First-principles data

We ran LAK ΔSCF on r2SCAN geometries on a metal with a share of the trapped electrons at interstitial H (charge -1; with two electrons trapped on metals) in amorphous InGaZnO4 (cooled at 270 K/ps) (remark: not checked against measurements; a learned potential made the glass; without the cell's charged background, about 0.2 eV higher per unit of positive charge; some sites may ionize in a larger cell; some sites aren't minima in HSE06; some sites include a lasting rearrangement of the glass; most sites are probably less stable than at charge +1) and found that its mean In 3d core-level binding-energy shift over 35 In sites (relative to the In mean in the defect-free film) is -0.45 eV, its lowest In 3d binding energy shift among 35 In sites with respect to the In average in the defect-free film is -0.85 eV, its highest indium 3d binding-energy shift among the 35 sites occupied by indium, with that element's mean in the defect-free film taken as zero is 0.08 eV, its mean In 3d core-level binding-energy shift over the 15 sites bonded to 3 O (relative to the In mean in the defect-free film) is -0.33 eV, its mean In 3d core-level binding-energy shift over the 15 sites bonded to 4 O (relative to the In mean in the defect-free film) is -0.51 eV and its mean In 3d core-level binding-energy shift over the 4 sites bonded to 5 O (relative to the In mean in the defect-free film) is -0.54 eV.